Calculations on Gd2O3 in P63/mmc with LDA+U yield a net moment of 2.80 μB per atom.
Calculations on CdMnSSe in Pmm2 with PBE0 yield a net moment of 1.25 μB per atom.
In the lab, K3AlF6 (I41/a) shows a formation enthalpy of -3358.1 kJ/mol. With MS2, we obtain for K3AlF6 in R-3 (remark: doubtful: it includes the strain energy of another functional's geometry) an energy of formation of -3.10 eV per atom.
With DFT (r2SCAN), we obtain for Cr3WTi2C6 in C2/m (-1.5% uniaxial strain along [010]) a net moment of 0.52 μB per atom.
With hybrid DFT (HSE06), we obtain for Mo2Co3Pt2Ni in I-4m2 (remark: doubtful: it includes the strain energy of another functional's geometry) an energy of formation of -0.02 eV per atom.
With Stillinger-Weber (force field), we obtain for Cd3Se2Te in P3m1 a volume of 29.7 Å³ per atom.
Calculations on Zr3Se2 in I4/mmm (at 1.5 GPa) with r²SCAN+D3(BJ)-ATM yield a calculated band gap of 0.00 eV.
With WC, we obtain for ZrIr2Co in P4/mmm (-2.4% biaxial strain in the (100) plane) (remark: doubtful: the average over energy may be far from the value at the Fermi level itself, and can even change the other way) a density of states within about 0.2 eV of the Fermi level of 0.895 states/eV per atom.
With DFT-LDA, we obtain for SbO2 in I41/amd (on the lattice of BiO2) a density of states within about 0.2 eV of the Fermi level of 0.207 states/eV per atom.
With DFT (PBEsol), we obtain for Sr2Cu2BiSb in P-4m2 a lowest optical phonon at the zone centre (negative if imaginary) of 27.17 cm⁻¹.
Calculations on MgAg2Sn in P4/mmm with DFT (r2SCAN) yield a lattice constant a of 4.298 Å, a lattice constant c of 4.206 Å, a density of 7.668 g/cm³ and a mean distance to the nearest neighbour of 3.007 Å.
With HISS, we obtain for C2H9N4S4P in Cc a calculated smallest direct gap of 4.438 eV and a hole mass (harmonic mean over directions) of 2.114 m_e.